Relaxed structures from a DFT study of interstitial O near the interface of amorphous Al2O3 on amorphous In3GaZn2O8

They can include metastable forms and reference structures, such as a clean host or a free molecule. Learned potentials proposed many of the starting structures, and made any amorphous part.

A periodic cell (Al52Ga10In30O159Zn20), relaxed in HSE06:
271
Lattice="11 0 0 0 11 0 0 0 26.1985" pbc="T T T"
O 7.521 9.424 0.243
O 0.329 10.019 0.213
In 8.229 3.525 0.341
In 2.559 3.67 0.64
O 5.475 7.148 0.629
Zn 3.603 0.239 0.766
Zn 6.968 0.213 0.775
O 9.242 5.158 0.98
O 5.956 3.173 1.098
Ga 5.683 5.245 1.06
In 9.375 9.063 1.065
In 3.427 7.401 1.165
O 1.28 7.657 1.183
O 3.804 5.171 1.438
In 0.105 5.929 1.438
Zn 0.023 2.284 1.605
O 9.141 2.256 1.668
O 3.237 9.594 1.804
O 3.248 1.944 1.883
Zn 1.284 9.677 1.993
O 1.01 3.881 2.253
O 5.867 0.112 2.372
O 9.485 7.456 2.382
O 8.829 10.476 2.545
O 0.817 0.685 2.598
Zn 8.428 5.757 2.642
In 5.333 2.08 2.706
O 6.521 5.664 2.716
O 3.863 7.126 3.272
Ga 2.324 1.47 3.466
Zn 8.783 2.74 3.471
Zn 3.928 5.059 3.487
Ga 10.254 0.001 3.571
O 0.517 6.356 3.698
O 0.196 9.361 3.703
In 4.14 9.393 3.679
O 7.111 1.967 3.96
O 4.688 3.444 4.048
O 9.378 4.531 3.98
Ga 10.177 7.651 4.106
In 7.177 10.707 4.109
O 6.051 8.935 4.193
O 3.525 0.33 4.314
In 0.585 4.217 4.285
Zn 2.246 7.01 4.442
O 9.988 1.52 4.535
In 6.263 6.89 4.507
O 1.685 2.465 4.847
O 2.477 5.154 5.017
O 8.443 7.151 4.954
O 2.838 8.684 5.27
Zn 1.084 9.446 5.503
O 8.823 10.221 5.477
In 6.127 2.927 5.575
O 6.653 5.033 5.63
O 10.798 7.971 5.929
O 6.3 0.531 5.983
In 8.716 4.995 5.952
Zn 4.276 0.658 6.079
In 9.07 1.176 6.341
O 10.648 3.975 6.274
O 5.099 7.01 6.3
Zn 1.246 1.577 6.515
O 4.354 2.571 6.62
O 7.974 2.995 6.69
In 8.821 8.431 6.737
In 2.776 4.253 6.808
O 0.827 10.745 6.883
O 10.624 2.768 7.064
Zn 0.278 6.607 7.244
In 3.912 8.38 7.199
Zn 5.81 5.557 7.347
O 9.284 6.357 7.504
O 4.28 10.414 7.623
O 2.106 2.595 7.925
O 1.873 8.022 7.902
O 7.263 8.862 7.997
In 6.47 10.835 7.992
O 1.331 5.306 8.104
O 8.516 0.689 8.266
O 4.217 4.755 8.251
Ga 0.964 9.612 8.348
In 4.113 2.516 8.745
In 7.836 2.855 8.829
O 6.066 1.767 8.854
O 6.859 4.893 8.892
O 10.207 9.198 8.864
In 0.482 3.443 9.095
Zn 8.645 5.692 9.232
O 4.569 8.131 9.253
Zn 2.082 6.72 9.415
O 9.461 3.951 9.682
In 6.621 8.28 9.944
O 1.796 9.975 9.896
In 3.914 10.078 9.919
O 10.933 1.513 9.984
In 9.432 0.135 10.075
O 3.511 1.122 10.134
In 4.964 5.191 10.175
O 6.105 10.331 10.164
O 8.535 7.274 10.397
Ga 10.216 8.109 10.41
O 1.959 3.783 10.5
Zn 1.587 0.784 10.553
O 0.493 6.852 10.653
O 8.074 1.673 10.808
O 4.788 3.254 10.763
Zn 6.044 1.462 10.882
O 3.238 6.315 10.961
O 6.07 6.569 11.194
O 9.891 9.597 11.536
Ga 3.161 2.815 11.635
In 9.248 3 11.847
In 1.506 5.333 11.935
Zn 7.899 6.434 12.146
O 3.728 9.586 12.052
In 4.447 7.544 12.213
O 2.126 1.418 12.316
O 10.875 4.015 12.431
O 8.001 4.569 12.615
O 5.387 1.27 12.706
O 6.206 8.624 12.681
O 3.023 4.168 12.888
Zn 5.472 10.386 12.876
O 10.06 1.437 13.276
Ga 9.922 9.037 13.31
O 8.691 7.649 13.486
Ga 0.876 1.484 13.604
In 2.436 9.454 13.647
O 0.608 8.4 13.751
O 0.895 5.687 14.024
O 3.422 7.53 13.978
Ga 5.947 2.084 14.219
Al 10.957 4.237 14.159
O 5.744 3.924 14.28
Al 7.576 4.245 14.3
Zn 3.926 4.537 14.424
O 7.755 2.44 14.464
In 7.099 8.515 14.57
O 1.355 10.983 14.563
O 6.358 10.463 14.706
O 0.949 2.916 14.754
O 9.441 9.98 14.838
O 9.455 4.525 15.049
Al 0.74 7.109 14.959
In 9.177 1.106 15.203
O 7.303 5.735 15.372
O 3.054 9.384 15.712
Al 3.641 7.645 15.837
O 5.281 1.602 15.936
O 4.065 5.795 15.942
O 10.204 7.28 15.871
O 5.623 7.7 15.947
Al 8.979 5.994 15.984
O 1.927 6.888 16.211
Al 6.167 0.087 16.313
O 3.025 3.549 16.307
Al 9.762 8.991 16.308
Al 1.827 10.543 16.263
Al 5.788 5.879 16.409
Al 1.238 2.665 16.511
O 8.077 8.497 16.612
O 10.398 2.086 16.686
Al 2.384 5.21 16.714
O 7.85 0.429 16.793
O 2.064 1.16 16.881
O 0.291 9.741 16.937
Al 4.558 2.89 16.963
O 0.655 4.333 17.058
O 5.749 4.205 17.235
Al 9.789 3.596 17.406
O 5.497 9.869 17.404
Al 6.542 8.303 17.488
O 8.902 5.179 17.555
O 8.053 2.91 17.841
O 3.846 7.771 17.87
O 6.632 6.436 17.969
Al 7.274 4.477 18.123
O 2.59 10.281 18.215
Al 7.926 1.252 18.346
Al 4.082 9.422 18.343
O 4.214 2.053 18.452
O 2.539 5.329 18.466
Al 2.551 1.157 18.706
Al 0.831 9.643 18.673
O 1.431 2.59 18.814
Al 2.7 6.99 18.957
Al 1.093 4.393 19.086
O 6.474 0.639 19.163
O 10.208 3.515 19.194
O 1.319 8.027 19.17
O 6.807 8.573 19.247
O 10.145 9.116 19.27
O 9.33 0.909 19.37
Al 10.891 1.869 19.546
O 0.029 5.782 19.457
O 0.777 0.22 19.573
Al 7.197 6.844 19.698
O 7.485 4.781 19.875
Al 10.652 7.467 19.915
Al 5.077 1.582 19.96
Al 9.423 5.071 19.953
O 8.91 6.84 20.039
O 4.512 9.397 20.142
Al 6.362 10.03 20.282
Al 9.472 10.377 20.26
O 3.352 0.92 20.39
O 3.408 6.812 20.561
O 1.815 4.333 20.909
O 5.912 6.432 20.88
O 5.897 2.877 20.962
O 7.958 10.229 21.059
O 0.427 1.914 21.284
Al 6.118 4.676 21.321
Al 4.796 7.802 21.311
O 5.563 0.41 21.377
Al 0.932 0.2 21.477
Al 3.779 10.529 21.464
O 9.817 4.65 21.628
Al 2.916 5.521 21.648
O 0.13 7.453 21.631
O 2.072 9.847 21.556
O 10.392 10.409 21.743
O 6.129 8.832 21.968
Al 1.35 3.114 22.091
O 4.333 4.595 22.209
Al 6.485 1.722 22.29
Al 1.68 8.167 22.397
Al 0.077 5.769 22.523
O 3.587 8.259 22.611
Al 7.531 9.588 22.641
O 8.145 2.298 22.69
O 7.154 4.863 22.836
O 1.848 6.309 22.81
O 2.735 2.419 23.01
Al 8.805 4.118 22.985
O 0.605 4.05 23.339
O 3.967 10.928 23.271
O 0.998 0.423 23.432
Al 10.408 9.963 23.426
Al 4.115 3.408 23.507
O 8.935 8.879 23.453
O 7.012 0.076 23.57
O 5.559 2.396 23.677
O 9.754 5.883 23.748
Al 2.634 0.855 23.876
O 0.72 8.806 23.871
O 4.948 6.416 24.105
Al 8.507 1.468 24.239
Al 6.5 5.756 24.239
Al 4.071 7.873 24.245
Al 5.385 10.771 24.327
Al 9.18 7.367 24.414
O 9.803 0.286 24.556
O 9.327 3.341 24.596
O 7.487 7.113 24.845
O 5.313 9.078 24.824
Al 0.06 3.782 24.968
Al 0.519 0.54 25.335
O 3.976 3.358 25.289
O 2.757 8 25.394
O 2.337 0.541 25.544
O 7.43 1.768 25.628
Al 5.644 2.537 25.571
O 6.567 4.63 25.592
Al 0.967 8.37 25.639
O 5.155 0.727 25.806
O 0.442 2.257 25.849
O 10.209 7.76 25.777
Al 6.464 8.184 25.835
O 1.004 4.872 25.982

A periodic cell (Al52Ga10In30O159Zn20, charge -1, net moment 1 μB), relaxed in HSE06:
271
Lattice="11 0 0 0 11 0 0 0 26.1985" pbc="T T T"
O 7.528 9.436 0.229
O 0.324 10.039 0.205
In 8.206 3.529 0.361
O 5.457 7.158 0.588
Zn 6.975 0.232 0.749
In 2.548 3.676 0.654
Zn 3.594 0.255 0.766
O 9.24 5.175 0.913
Ga 5.668 5.261 1.049
O 5.959 3.17 1.093
In 9.375 9.066 1.073
In 3.413 7.418 1.152
O 1.271 7.681 1.154
O 3.798 5.181 1.427
In 0.099 5.943 1.44
O 9.13 2.217 1.635
Zn 0.015 2.277 1.631
O 3.228 9.611 1.792
O 3.234 1.949 1.886
Zn 1.276 9.686 2.002
O 5.879 0.105 2.336
O 0.999 3.881 2.25
O 9.486 7.449 2.37
O 0.815 0.679 2.626
Zn 8.422 5.744 2.603
O 8.849 10.463 2.565
In 5.325 2.061 2.702
O 6.51 5.693 2.687
O 3.86 7.156 3.235
Ga 2.322 1.481 3.493
Zn 8.775 2.685 3.454
Zn 3.958 5.082 3.487
O 0.55 6.39 3.625
Ga 10.263 10.97 3.627
O 0.214 9.341 3.723
In 4.14 9.392 3.668
O 9.319 4.487 3.871
O 7.094 1.931 3.959
O 4.716 3.456 4.021
Ga 10.187 7.64 4.111
In 7.188 10.684 4.093
O 6.06 8.93 4.156
O 3.583 0.359 4.292
In 0.58 4.278 4.286
Zn 2.262 7.024 4.43
In 6.314 6.899 4.516
O 9.95 1.49 4.571
O 1.647 2.473 4.855
O 8.464 7.145 4.936
O 2.56 5.185 4.995
O 2.882 8.683 5.271
O 8.843 10.153 5.472
In 6.133 2.948 5.564
O 6.682 5.036 5.614
Zn 1.101 9.366 5.551
In 8.771 4.972 5.895
O 10.816 7.899 5.947
O 6.377 0.504 6.011
Zn 4.319 0.652 6.078
O 10.807 4.539 6.171
In 8.953 1.1 6.346
O 5.186 7.051 6.328
Zn 1.169 1.577 6.515
O 4.368 2.554 6.598
O 7.99 2.997 6.676
In 2.713 4.305 6.816
In 8.834 8.398 6.782
O 0.912 10.699 6.891
Zn 0.149 6.304 7.093
In 3.957 8.379 7.227
Zn 5.847 5.548 7.339
O 10.504 2.296 7.391
O 9.161 6.382 7.532
O 4.308 10.42 7.635
O 2.09 2.628 7.893
O 1.979 8.057 7.935
In 6.455 10.819 8.043
O 7.285 8.869 8.072
O 4.222 4.758 8.217
O 1.348 5.33 8.216
O 8.466 0.638 8.312
Ga 0.996 9.582 8.36
In 4.105 2.529 8.713
O 6.058 1.782 8.849
In 7.852 2.844 8.816
O 6.835 4.864 8.912
O 10.228 9.204 8.89
In 0.473 3.455 9.081
Zn 8.596 5.699 9.244
O 4.605 8.159 9.318
Zn 2.046 6.762 9.421
O 9.456 3.972 9.688
O 1.775 9.999 9.932
In 3.894 10.101 9.931
In 6.634 8.309 10.028
In 9.423 0.122 10.087
O 3.468 1.151 10.114
O 10.868 1.571 10.168
In 4.956 5.194 10.153
O 6.077 10.37 10.23
O 8.534 7.268 10.441
Ga 10.213 8.103 10.42
O 1.937 3.745 10.521
Zn 1.555 0.803 10.579
O 0.505 6.879 10.721
O 8.063 1.681 10.818
O 4.782 3.258 10.756
Zn 6.048 1.51 10.88
O 3.232 6.307 10.957
O 6.071 6.53 11.231
Ga 3.166 2.796 11.624
O 9.869 9.586 11.557
In 9.32 2.974 11.795
In 1.512 5.319 11.934
O 3.727 9.589 12.062
Zn 7.909 6.385 12.16
In 4.442 7.544 12.186
O 2.155 1.393 12.347
O 10.887 4.025 12.464
O 8.053 4.534 12.646
O 6.226 8.636 12.633
O 5.38 1.285 12.708
Zn 5.488 10.398 12.82
O 3.022 4.149 12.889
O 10.076 1.441 13.303
Ga 9.921 9.013 13.317
O 8.69 7.622 13.512
Ga 0.894 1.479 13.619
In 2.438 9.45 13.648
O 0.611 8.39 13.77
O 3.441 7.531 13.973
O 0.916 5.671 14.061
Ga 5.945 2.076 14.225
Al 10.971 4.224 14.19
O 5.753 3.919 14.288
Al 7.588 4.215 14.313
Zn 3.94 4.545 14.402
O 7.749 2.42 14.514
In 7.092 8.517 14.546
O 1.351 10.967 14.574
O 6.349 10.455 14.693
O 0.96 2.901 14.779
O 9.438 9.967 14.841
Al 0.747 7.101 14.976
O 9.484 4.492 15.129
In 9.195 1.096 15.211
O 7.316 5.706 15.386
O 3.062 9.378 15.718
Al 3.65 7.639 15.827
O 5.278 1.591 15.943
O 4.069 5.786 15.932
O 10.213 7.271 15.891
O 5.632 7.687 15.931
Al 8.98 5.996 16.006
O 1.94 6.894 16.223
Al 6.171 0.077 16.302
O 3.026 3.542 16.324
Al 9.761 8.983 16.309
Al 1.831 10.532 16.265
Al 5.791 5.864 16.401
Al 1.251 2.658 16.538
O 8.079 8.479 16.609
O 10.41 2.071 16.711
Al 2.391 5.206 16.708
O 7.853 0.412 16.792
O 2.076 1.147 16.884
O 0.291 9.736 16.939
Al 4.556 2.88 16.967
O 0.659 4.339 17.056
O 5.743 4.198 17.242
Al 9.791 3.609 17.366
O 5.5 9.86 17.393
Al 6.541 8.293 17.478
O 8.902 5.193 17.587
O 8.054 2.91 17.819
O 3.859 7.762 17.868
O 6.623 6.431 17.965
Al 7.271 4.471 18.123
O 2.591 10.27 18.22
Al 7.923 1.254 18.335
Al 4.086 9.415 18.334
O 4.211 2.046 18.458
O 2.54 5.329 18.463
Al 2.548 1.149 18.709
Al 0.832 9.643 18.673
O 1.434 2.594 18.791
Al 2.7 6.99 18.948
Al 1.086 4.398 19.071
O 6.472 0.641 19.155
O 10.209 3.521 19.172
O 1.317 8.026 19.165
O 6.803 8.57 19.238
O 10.144 9.122 19.272
O 9.324 0.914 19.364
O 0.028 5.79 19.446
Al 10.885 1.876 19.519
O 0.778 0.23 19.557
Al 7.19 6.842 19.692
O 7.478 4.775 19.874
Al 9.42 5.073 19.926
Al 10.647 7.47 19.908
Al 5.074 1.578 19.964
O 8.904 6.842 20.028
O 4.508 9.395 20.132
Al 6.356 10.027 20.273
Al 9.464 10.384 20.255
O 3.339 0.919 20.395
O 3.403 6.815 20.555
O 1.802 4.34 20.902
O 5.905 6.427 20.869
O 5.897 2.869 20.965
O 7.95 10.233 21.051
O 0.421 1.926 21.263
Al 6.112 4.67 21.316
Al 4.793 7.799 21.306
O 5.553 0.403 21.366
Al 0.928 0.214 21.466
O 2.055 9.85 21.539
Al 3.768 10.521 21.46
O 9.815 4.66 21.609
Al 2.908 5.524 21.639
O 0.121 7.461 21.624
O 10.385 10.426 21.735
O 6.13 8.825 21.953
Al 1.332 3.124 22.087
O 4.324 4.593 22.195
Al 6.486 1.706 22.3
Al 1.67 8.179 22.389
Al 0.069 5.778 22.511
O 3.58 8.282 22.596
Al 7.517 9.601 22.636
O 8.143 2.313 22.68
O 7.148 4.873 22.828
O 1.842 6.319 22.799
O 2.721 2.435 23.003
Al 8.803 4.144 22.973
O 0.589 4.061 23.338
O 3.951 10.938 23.262
O 0.992 0.441 23.417
O 8.926 8.899 23.445
Al 10.399 9.985 23.42
O 6.98 0.088 23.54
Al 4.105 3.417 23.503
O 5.547 2.405 23.668
O 9.736 5.896 23.727
Al 2.625 0.872 23.869
O 0.713 8.825 23.857
O 4.941 6.432 24.055
Al 8.547 1.541 24.243
Al 6.488 5.768 24.23
Al 4.07 7.89 24.23
Al 5.371 10.787 24.318
Al 9.169 7.382 24.404
O 9.802 0.314 24.545
O 9.324 3.35 24.585
O 7.477 7.126 24.831
O 5.314 9.093 24.807
Al 0.055 3.8 24.978
Al 0.515 0.558 25.34
O 3.963 3.367 25.284
O 2.752 8.018 25.371
O 2.33 0.559 25.535
O 7.423 1.785 25.603
Al 5.635 2.551 25.563
O 6.543 4.637 25.579
Al 0.96 8.392 25.629
O 5.143 0.742 25.794
O 10.2 7.785 25.757
Al 6.463 8.203 25.826
O 0.433 2.272 25.854
O 1.007 4.891 25.978

A periodic cell (Al52Ga10In30O159Zn20, charge -2), relaxed in HSE06:
271
Lattice="11 0 0 0 11 0 0 0 26.1985" pbc="T T T"
O 7.539 9.447 0.219
O 0.325 10.046 0.189
In 8.196 3.531 0.376
O 5.459 7.169 0.563
In 2.557 3.694 0.653
Zn 7.002 0.234 0.796
Zn 3.597 0.274 0.772
O 9.25 5.174 0.898
Ga 5.677 5.278 1.046
O 5.968 3.17 1.087
In 3.418 7.432 1.143
O 1.276 7.694 1.13
In 9.376 9.061 1.082
O 3.811 5.193 1.419
In 0.105 5.957 1.431
O 9.122 2.214 1.639
Zn 0.006 2.308 1.621
O 3.237 9.62 1.779
O 3.237 1.968 1.882
Zn 1.288 9.691 1.989
O 1.001 3.904 2.223
O 5.862 0.105 2.347
O 9.497 7.442 2.367
O 0.815 0.698 2.581
Zn 8.439 5.73 2.609
O 8.84 10.462 2.565
In 5.333 2.066 2.712
O 6.525 5.711 2.674
O 3.874 7.175 3.209
Ga 2.308 1.492 3.484
Zn 8.785 2.674 3.481
Zn 4.005 5.102 3.498
O 0.58 6.42 3.591
Ga 10.276 10.996 3.583
O 0.216 9.361 3.693
In 4.18 9.408 3.655
O 9.329 4.477 3.86
O 7.101 1.916 3.956
O 4.766 3.477 4.019
Ga 10.203 7.642 4.118
O 6.098 8.926 4.129
In 7.201 10.708 4.176
O 3.538 0.349 4.28
In 0.613 4.306 4.265
Zn 2.287 7.035 4.415
In 6.364 6.905 4.535
O 9.959 1.478 4.56
O 1.636 2.49 4.836
O 8.491 7.161 4.94
O 2.603 5.204 4.983
O 2.916 8.682 5.259
Zn 1.135 9.386 5.503
In 6.167 2.912 5.586
O 6.729 5.027 5.619
O 8.825 10.196 5.565
In 8.819 4.955 5.915
O 10.829 7.95 5.933
O 6.245 0.469 5.981
Zn 4.24 0.663 6.084
O 10.87 4.717 6.1
O 5.198 7.048 6.319
In 9.194 1.11 6.477
Zn 1.145 1.622 6.543
O 4.385 2.565 6.585
O 8.029 2.961 6.679
In 2.678 4.367 6.834
In 8.849 8.418 6.815
O 0.981 10.686 6.857
Zn 0.18 6.376 7.111
In 3.955 8.364 7.229
Zn 5.859 5.534 7.323
O 10.582 2.143 7.543
O 9.173 6.403 7.549
O 4.265 10.412 7.662
O 2.143 2.663 7.881
O 1.972 8.035 7.936
In 6.428 10.815 8.007
O 7.241 8.849 8.064
O 4.221 4.791 8.207
O 1.323 5.33 8.248
Ga 0.992 9.578 8.324
O 8.397 0.579 8.356
In 4.103 2.535 8.694
O 6.04 1.775 8.844
In 7.858 2.818 8.813
O 6.831 4.853 8.908
O 10.223 9.179 8.862
In 0.419 3.366 9.022
Zn 8.593 5.687 9.24
O 4.575 8.142 9.331
Zn 2.031 6.749 9.438
O 9.432 3.964 9.712
O 1.743 10.011 9.91
In 3.865 10.114 9.914
In 6.612 8.303 10.015
In 9.384 0.13 10.11
O 3.421 1.171 10.12
In 4.957 5.195 10.137
O 6.035 10.359 10.253
O 10.79 1.577 10.423
O 8.518 7.26 10.445
Ga 10.199 8.095 10.405
O 1.846 3.694 10.526
Zn 1.506 0.785 10.616
O 4.756 3.261 10.743
O 8.018 1.694 10.846
O 0.498 6.89 10.752
Zn 6.026 1.533 10.874
O 3.215 6.272 10.968
O 6.061 6.523 11.235
Ga 3.129 2.766 11.587
O 9.85 9.567 11.557
In 9.366 2.94 11.779
In 1.476 5.279 11.924
O 3.701 9.573 12.045
Zn 7.904 6.36 12.157
In 4.417 7.533 12.169
O 2.163 1.357 12.38
O 10.845 4.061 12.535
O 6.2 8.621 12.646
O 5.363 1.272 12.707
O 8.067 4.526 12.695
Zn 5.488 10.389 12.756
O 2.993 4.113 12.872
Ga 9.916 8.987 13.314
O 10.073 1.443 13.357
O 8.677 7.604 13.523
Ga 0.894 1.465 13.638
In 2.433 9.446 13.644
O 0.605 8.372 13.781
O 3.432 7.532 13.972
O 0.954 5.64 14.127
Ga 5.933 2.035 14.231
O 5.718 3.884 14.298
Al 7.533 4.185 14.322
Al 10.981 4.212 14.256
Zn 3.902 4.51 14.388
In 7.087 8.528 14.536
O 7.727 2.407 14.555
O 1.337 10.943 14.586
O 6.356 10.468 14.687
O 0.973 2.877 14.81
O 9.427 9.946 14.841
Al 0.757 7.092 14.994
In 9.198 1.087 15.232
O 9.532 4.442 15.282
O 7.319 5.66 15.412
O 3.077 9.377 15.72
Al 3.653 7.636 15.817
O 4.061 5.776 15.912
O 10.219 7.256 15.904
O 5.636 7.672 15.923
O 5.273 1.574 15.96
Al 8.97 6 16.047
O 1.948 6.911 16.25
Al 6.177 0.068 16.303
O 3.03 3.535 16.331
Al 9.762 8.969 16.305
Al 1.835 10.518 16.264
Al 5.777 5.85 16.402
Al 1.264 2.645 16.57
O 8.083 8.442 16.611
O 10.423 2.053 16.748
Al 2.392 5.206 16.699
O 7.86 0.394 16.803
O 2.094 1.129 16.886
O 0.292 9.724 16.939
Al 4.554 2.868 16.973
O 0.676 4.345 17.056
Al 9.79 3.637 17.295
O 5.728 4.192 17.255
O 5.508 9.848 17.39
Al 6.539 8.277 17.475
O 8.897 5.218 17.644
O 8.05 2.918 17.791
O 3.875 7.753 17.87
O 6.608 6.425 17.967
Al 7.262 4.468 18.126
O 2.595 10.256 18.227
Al 7.924 1.266 18.329
Al 4.092 9.407 18.329
O 4.208 2.038 18.467
O 2.548 5.326 18.458
Al 2.548 1.135 18.711
Al 0.833 9.64 18.67
O 1.442 2.594 18.765
Al 2.7 6.988 18.938
Al 1.081 4.401 19.05
O 10.214 3.529 19.136
O 6.473 0.646 19.15
O 1.318 8.024 19.164
O 6.805 8.566 19.234
O 10.145 9.127 19.272
O 9.319 0.922 19.363
O 0.035 5.798 19.439
O 0.78 0.237 19.535
Al 10.88 1.885 19.482
Al 7.187 6.838 19.691
O 7.466 4.769 19.876
Al 9.42 5.073 19.885
Al 10.643 7.472 19.903
Al 5.072 1.573 19.969
O 8.901 6.843 20.02
O 4.511 9.394 20.127
Al 9.461 10.392 20.25
Al 6.356 10.024 20.267
O 3.33 0.916 20.403
O 3.404 6.816 20.549
O 1.803 4.339 20.889
O 5.903 6.425 20.868
O 5.895 2.863 20.968
O 7.949 10.237 21.045
O 0.424 1.935 21.234
Al 6.113 4.666 21.313
Al 4.794 7.797 21.301
Al 0.932 0.225 21.447
O 5.55 0.397 21.36
O 2.048 9.849 21.524
Al 3.765 10.511 21.461
O 9.808 4.667 21.583
Al 2.907 5.522 21.626
O 0.114 7.468 21.617
O 10.388 10.441 21.723
O 6.135 8.822 21.943
Al 1.327 3.127 22.075
O 4.322 4.591 22.186
Al 6.49 1.697 22.303
Al 1.667 8.183 22.378
Al 0.063 5.781 22.489
O 3.581 8.298 22.584
Al 7.515 9.607 22.632
O 8.146 2.317 22.674
O 7.146 4.876 22.824
O 1.839 6.322 22.781
O 2.717 2.445 22.998
Al 8.805 4.154 22.958
O 0.576 4.065 23.32
O 3.948 10.943 23.26
O 0.994 0.448 23.401
O 8.932 8.915 23.435
Al 10.406 10.004 23.411
O 6.969 0.093 23.525
Al 4.107 3.418 23.498
O 5.547 2.403 23.665
O 9.732 5.907 23.706
O 0.713 8.833 23.844
Al 2.622 0.881 23.864
O 4.946 6.444 24.024
Al 8.563 1.57 24.246
Al 6.49 5.778 24.224
Al 4.077 7.901 24.219
Al 5.37 10.799 24.32
Al 9.173 7.394 24.391
O 9.806 0.331 24.534
O 9.32 3.365 24.575
O 7.479 7.14 24.814
O 5.321 9.101 24.794
Al 0.053 3.815 24.97
Al 0.514 0.571 25.342
O 3.967 3.374 25.277
O 2.757 8.029 25.353
O 2.329 0.576 25.53
O 7.428 1.788 25.599
Al 5.636 2.547 25.564
O 6.545 4.654 25.577
Al 0.962 8.402 25.617
O 10.201 7.793 25.745
O 5.142 0.749 25.793
O 0.422 2.285 25.841
Al 6.472 8.218 25.817
O 1.016 4.905 25.957
